Calculated properties

With GGA-PBEsol, we obtain for N at the bcc Mo Σ17 (530)[001] symmetric tilt grain boundary (0.87 nm² per solute atom) (remark: only its sign in r2SCAN was checked against measurements) a Rice-Wang change in cleavage work per impurity atom (negative when embrittling), impurity left in place on cleavage of -0.59 eV.

With RPBE//r2SCAN+rVV10, we obtain for the etch step (*N)2(*NH)GeF + HCl(g) → (*N)2GeClF···*NH2 (HCl adding across the Ge-N back bond (to *NH); Ge in place of the reacting Si atom) on β-Si3N4(0001) with 6.0 NH2 and 6.0 NH per nm² (1.50 nm² cell) (remark: not checked against measurements; a proton is already shared or passed in the adsorbed state) an E<sub>ads</sub> = E(surface + reactant) − E(surface) − E(reactant) of -0.53 eV.

Calculations on H<sub>2</sub>O on EtCp-precovered Ru(0001) (1.9 EtCp/nm²) (1.59 nm² of surface per periodic cell) with rev-vdW-DF2 yield a d<sub>min</sub>(O–Ru), adsorbate O to surface Ru of 2.36 Å and a d_O–H of the adsorbed species of 0.98 Å.

With r²SCAN, we obtain for K-doped Σ9 (221)[1-10] symmetric tilt grain boundary of fcc Au (replacing Au at the most open boundary site, coverage of one solute atom per 0.77 nm²) (remark: this method missed its lab check) an E<sub>seg</sub> relative to a substitutional site in bulk Au (negative if bound) of -1.01 eV.

With scalar-relativistic CCSD(T), we obtain for an isolated pair of neutral C and Na atoms (lowest electronic state found, head-on collision, by centre-of-mass energy) (remark: not checked against measurements) a turning-point distance for a collision energy of 1000 eV of 0.2581 Å and a turning-point distance for a collision energy of 3000 eV of 0.1402 Å.

With GGA-PBEsol, we obtain for copper cluster containing 3 atoms, supported on rhodium(111) (non-reacted adsorption configuration) (remark: the same calculation in r2SCAN+rVV10 missed its lab check) an energy of the heaped or upright form less the flat-lying form of 1.50 eV.

With r2SCAN + spin-orbit coupling + Boltzmann transport with a constant mean free path, we obtain for hexagonal Pd<sub>2</sub>Ge in P-62m (r2SCAN-relaxed structure) (remark: the same calculation in r2SCAN missed its lab check; the mean Hall coefficient's sign depends on the scattering that is assumed) a normal Hall coefficient at 295 K (low field along a, negative for n-type conduction) of 4.93 ×10⁻¹⁰ m³/C, an ordinary Hall coefficient R<sub>0</sub> in the low-field limit (T = 295 K, H ∥ c, negative for electrons) of -3.27 ×10⁻¹⁰ m³/C and an orientation-averaged normal Hall coefficient at 295 K (low field, negative for n-type conduction) of 2.19 ×10⁻¹⁰ m³/C.

Calculations on the argon–hafnium neutral-atom pair in isolation (lowest electronic state located, positive if the negative end points away from Hf) with scalar-relativistic r2SCAN yield a dipole moment μ at an interatomic distance of 0.3 Å of -1.86 D, a dipole moment μ at an interatomic distance of 0.35 Å of -3.55 D, a dipole moment μ at an interatomic distance of 0.4 Å of -2.67 D, a dipole moment μ at an interatomic distance of 0.45 Å of -3.59 D, a dipole moment μ at an interatomic distance of 0.5 Å of -3.61 D and a dipole moment μ at an interatomic distance of 0.6 Å of -3.37 D.

Calculations on an H atom (neighbours In at 1.80 Å (which has 5 O), In at 2.16 Å (3 O); nearest O at 2.42 and 2.65 Å) at an O vacancy holding one H (charge -1; as H on metal; the missing O was bonded to 3 In; nearest metals In at 1.6 Å, In at 2.1 Å, In at 2.2 Å, Ga at 2.9 Å and Ga at 3.5 Å) in InGaZnO<sub>4</sub> quenched into the amorphous state at 3 K ps⁻¹ with HSE06 on r2SCAN geometries (remark: such values missed their lab check, which had only other elements; a learned potential made the glass; metals trap two of the electrons, and in HSE06 such forms are almost never as stable as charge +1) yield a ²H quadrupolar coupling constant (C_Q) of 0.052 MHz and a quadrupole asymmetry parameter η of 0.26.

Calculations on the band of the Si-H stretch of SiH bonded to three Si (4 modes per cell) at the reacting site before the step Si-H* + MoO2Cl2 → Si-MoO2Cl* + HCl on H-terminated Si(111) (one H per surface Si atom) (cell covering 1.2 square nanometres) with GGA-PBEsol yield an intensity-weighted band centre (harmonic) of 2089 cm⁻¹.

With rev-vdW-DF2, we obtain for Hf in place of one Pt atom in the top plane of the Pt(111) surface (remark: this method missed its lab check on pure metals) a Hf_Pt defect formation energy with chemical potentials from solid Hf and solid Pt of -3.95 eV and an E<sub>segr</sub> from a like site at 4.6 Å depth to this site (negative if exothermic) of 0.66 eV.

Calculations on gaseous GeMe(SiH3) (name: methyl(silyl)germanium) with ωB97X-D3(BJ) yield a R_Ge–C of 1.992 Å, a R_Ge–Si of 2.434 Å and a C–Ge–Si valence angle of 92 °.